Simulation summary

With r2SCAN+rVV10, we obtain for Y₄SnBiSe₂ in #10 a mean atoms-in-molecules (AIM) basin volume for Y of 16.8 Å3, a mean atoms-in-molecules (AIM) basin volume for Sn of 40.8 Å3, a mean atoms-in-molecules (AIM) basin volume for Bi of 41.6 Å3 and a mean atoms-in-molecules (AIM) basin volume for Se of 34.0 Å3.